Calculated properties

formula, space group, system, functional, result
C20H8S2, "P21/c, no. 14", 6 GPa, HSE06+D3, largest S–ligand distance in the first coordination shell 1.747 Å; volumetric change -20.85 %
In3S4, "Cmmm, no. 65", -, r2SCAN, largest S–ligand distance in the first coordination shell 2.733 Å
V5Se2S2, "C2/m, no. 12", (001)-plane biaxial strain: +3.6%, r2SCAN, largest S–ligand distance in the first coordination shell 2.528 Å; out-of-plane strain normal to (001) -2.217 %
ordered PbS0.2Se0.8, "C2/m, no. 12", (001)-plane biaxial strain: +2%, HSE06, largest S–ligand distance in the first coordination shell 3.058 Å; out-of-plane strain normal to (001) -1.369 %
C16H10HgN4S4, "C2, no. 5", (001)-plane biaxial strain: -2.4%, HSE06+D3, largest S–ligand distance in the first coordination shell 1.720 Å
Al2In2Cu4S6TeSe, "P1, no. 1", -, HSE06, largest S–ligand distance in the first coordination shell 2.502 Å
Hf3SSe3Te2, "Cm, no. 8", under uniaxial strain of -2.25% in the [010] direction, r2SCAN+rVV10, largest S–ligand distance in the first coordination shell 2.550 Å; average lateral strain 0.407 %
Cu2Cd4S5O, "C2/m, no. 12", 10 GPa, PBEsol, largest S–ligand distance in the first coordination shell 2.242 Å; volumetric change -9.854 %
C6H4S4, P21/c, at 4.5 GPa, r2SCAN+D3(BJ), largest S–ligand distance in the first coordination shell 1.741 Å; volumetric change -16.86 %
Re2Mo2SSe7, "Cm, no. 8", under uniaxial strain of -1.6% in the [001] direction, r2SCAN+D3(BJ), largest S–ligand distance in the first coordination shell 2.399 Å; average lateral strain 0.424 %
Ge6S3Se2Te, "Cm, no. 8", (001)-plane biaxial strain: -1.2%, PBEsol, largest S–ligand distance in the first coordination shell 3.123 Å; out-of-plane strain normal to (001) 1.087 %
C22H12S4, "P-1, no. 2", 3 GPa, HSE06+D3, largest S–ligand distance in the first coordination shell 1.733 Å; volumetric change -14.38 %
AsS2, "C2/m, no. 12", under uniaxial strain of +1% in the [010] direction, HSE06+D3, largest S–ligand distance in the first coordination shell 2.216 Å; average lateral strain -0.246 %
SO3, "P21/c, no. 14", under uniaxial strain of +2% in the [001] direction, r2SCAN+D3(BJ), largest S–ligand distance in the first coordination shell 1.401 Å; average lateral strain -0.266 %
chalcostibite CuSbS2, "Pnma, no. 62", 3 GPa, HSE06, largest S–ligand distance in the first coordination shell 2.428 Å; volumetric change -5.291 %
ReHf2S3Se3, "Cm, no. 8", (001)-plane biaxial strain: -0.5%, r2SCAN+D3(BJ), largest S–ligand distance in the first coordination shell 2.603 Å; out-of-plane strain normal to (001) 0.186 %
Pb4SSe2Te, "F222, no. 22", (110)-plane biaxial strain: +1.5%, r2SCAN, largest S–ligand distance in the first coordination shell 3.129 Å; out-of-plane strain normal to (110) -1.092 %
BeHg4Se3S2, Imm2, at 1 GPa, r2SCAN, largest S–ligand distance in the first coordination shell 2.551 Å; volumetric change -1.649 %
Sn4Ge4SeSTe6, "P-1, no. 2", -, r2SCAN, largest S–ligand distance in the first coordination shell 3.165 Å
Cu2AgS2O10, "C2/m, no. 12", under uniaxial strain of -3% in the [010] direction, r2SCAN, largest S–ligand distance in the first coordination shell 1.496 Å; average lateral strain 0.682 %
Cs2SeS2, "Cmc21, no. 36", under uniaxial strain of -1% in the [001] direction, HSE06, largest S–ligand distance in the first coordination shell 2.214 Å
C18H12CuS12, "P-1, no. 2", (010)-plane biaxial strain: -0.75%, r2SCAN+D3(BJ), largest S–ligand distance in the first coordination shell 1.741 Å; out-of-plane strain normal to (010) 0.566 %
Ag2SiS3, "P21/c, no. 14", (001)-plane biaxial strain: +3%, r2SCAN, largest S–ligand distance in the first coordination shell 2.182 Å; out-of-plane strain normal to (001) -3.494 %
CdPb3SSe3, "Imm2, no. 44", -, r2SCAN+rVV10, largest S–ligand distance in the first coordination shell 2.920 Å